Formula & Space group & System & Functional & Remark & Phonon MFP Λ at κ_cum/κL = 50% [nm] \\
\hline
ZnInGaO4 & R3m & vacancy on O's site, ordered model, (1 Zn + 3 In)-coordinated O site, neutral, 1e20 defects/cm³, 300 K, relaxation-time approximation & r²SCAN + T-matrix and Boltzmann transport & this method missed its lab check; the real, disordered material conducts heat much less well; a lower structure may have been missed; this charge state may not be the stable one & 140 \\